alpha-quartz silica (P3221, No. 154), Ir atom occupying a Si lattice site, charge state +2, total spin 1/2, approximate point group C2 / DD-PBE0 on HSE06 geometries / total spin population on the Ir atoms 0.51 electrons / total spin population on the O atoms 0.49 electrons / total spin population on the Si atoms 0.00 electrons